Pr₃TlN (Pm3̄m) by r2SCAN → bulk modulus B 78 GPa
Hf₄C₃ (C2/c) by r2SCAN → bulk modulus B 192 GPa